Simulation summary

aqueous-phase scission of the silicon–oxygen bond in Si(OH)₂F-OSi(OH)₃ (a molecular model for SiO₂) by the HF₂⁻ ion (4 further explicit waters, etchant at 1 mol/L, associative path) was studied in LC-ωPBE-D3(BJ)/SMD//B3LYP-D4 (remark: this method missed its lab check; the vibrations don't confirm a saddle), where its G(TS2) − G(separated reactants) for Si–O bond breaking with H transfer at 25 °C equals 38.4 kJ mol⁻¹. An O atom (neighbours Ga at 1.85 Å (which has 5 O), Ga at 1.96 Å (5 O), In at 2.08 Å (5 O)) in amorphous InGaO_x (In/Ga = 2/1) (defect-free, quenched sample 5, 1 eV broadening, energy scale calibrated to ZnO's measured peak) was studied in LAK with a full core hole on r2SCAN geometries (remark: not checked against measurements; a learned potential made the glass), where its maximum cross-section σ_max of the 1st of 2 O K-edge absorption peaks equals 1.18 Mb and its O K-edge absorption cross section at the 2nd of 2 peaks equals 0.64 Mb. Within G0W0@r2SCAN + r2SCAN relaxation energies, the Si interstitial (Siᵢ) in cubic Zn₄SeS₃ in P-43m (an ordered alloy) (remark: a lower state may be missing; an unsure finite-size correction; the host's gap may be too narrow; the guest may have taken a host atom's site; not converged with the cell's size; not checked against measurements) is found to have a (4+/2+) defect level above the top of the valence band of 1.16 eV. the aqueous reaction Br2 + Si(OH)2(SiH3)2 → SiBr(OH)2(SiH3) + SiH3Br (undissociated molecules at 1 mol/L in pure water, no explicit solvent) was studied in PBE0-D3(BJ)/SMD//B3LYP-D4 (remark: checked against only a few measurements), where its ΔG of reaction (25 °C) equals -293.6 kJ mol⁻¹. Within r2SCAN meta-GGA, Nb_Ta in a-Ta₇₅Si₂₅ (mean over sites) (remark: a learned potential made the glass) is found to have a Bader charge on the Nb atom of 0.41 e, a volume assigned to niobium by Bader partitioning of the charge density of 15.5 Å³, a μ(Nb) of 0 μB and a minimum interatomic distance to Nb of 2.50 Å. Within r2SCAN meta-GGA, Si at the Σ11 (332)[1-10] symmetric tilt grain boundary in fcc Al (substituting on the most compressed Al site, one solute atom per 1.12 nm²) (remark: this method missed its lab check) is found to have an E_seg relative to a substitutional site in bulk Al (negative if bound) of -0.02 eV. Within PBEsol ΔSCF on r2SCAN geometries, the complex formed by Be replacing Ga and the H interstitial (Be_Ga–Hᵢ) in CuAu-I ordered InGaAs₂ (In and Ga in alternate (001) planes (the real alloy is mostly random), charge 0, atom: As with 1 Be at 2.22 Å, 1 Ga at 2.46 Å and 2 In at 2.62 Å, 2.2 Å from the defect) (remark: such values missed their lab check; one k-point can split like atoms by about 0.3 eV) is found to have an As 3d core-level shift relative to the perfect crystal of -0.12 eV. Within HSE06 hybrid DFT, interstitial oxygen near the interface between amorphous HfO₂ and the underlying amorphous SiO₂ (3.4 Å into the amorphous HfO2 from interface 2, bonded to 2 O at charge +2, bonded to 4 Hf at charge -2) (remark: one site in one model; includes a wider rearrangement of the stack; the defect moves or rebonds away from this site; this method missed its lab check; includes rebonding) is found to have a ΔQ (0/-2) of 18.5 amu^½ Å. Within r2SCAN meta-GGA, N solute at the fcc Ir Σ3 (111)[1-10] STGB (coherent twin) (interstitial, 1.3 solute atoms per nm²) is found to have a shortest N–Ir interatomic distance of 1.91 Å, a nitrogen solute charge by Bader partitioning of -0.93 e and a Δδ_n (normal expansion, relative to clean GB) of 0.08 Å. A Zn atom (bonded to 4 O at 1.91 to 2.02 Å) in amorphous In-Zn oxide (In:Zn = 1:5) (defect-free, quenched sample 4) was studied in r2SCAN meta-GGA (remark: such values missed their lab check; a learned potential made the glass), where its ⁶⁷Zn quadrupole coupling constant (C_Q) equals -20.4 MHz and its η_Q equals 0.32. Within HSE06 hybrid DFT, Lu2Ni2In in Cmmm (with the a axis shorter than b) (remark: not checked against measurements) is found to have a spin-summed Fermi surface area of 23.2 Å⁻², a ⟨v_F⟩ of 7.54 ×10⁵ m/s and an electronic density of states at the Fermi energy, N(E_F) of 0.422 states/(eV atom). Within harmonic transition-state theory on optB88-vdW//rev-vdW-DF2, the reaction RuO₄* → RuO₃* + O* on Ru/Si-terminated CsCl-type RuSi(110) precovered with 6.2 Cl per nm² (0.97 nm² cell) (remark: the same calculation in rev-vdW-DF2 missed its lab check on clean surfaces' barriers; the surface itself rearranges; the layer rearranges into a higher form than its reference, and a lower one may exist; the saddle has no imaginary mode on a rigid slab; the search may have missed a lower arrangement of the layer; may be too fast, as any rise to the separated fragments isn't counted) is found to have a log10 of the forward rate constant in s⁻¹ at 200 °C of 12.5, a log10 of the forward rate constant in s⁻¹ at 300 °C of 12.6 and a log10 of the forward rate constant in s⁻¹ at 400 °C of 12.7.